DFT results

monoclinic Nb2MoWB2 in Pm
functional: TM
remark: doubtful: it includes the strain energy of another functional's geometry
energy of mixing from NbMoB and NbWB in the Cmcm structure: -1.511 meV/atom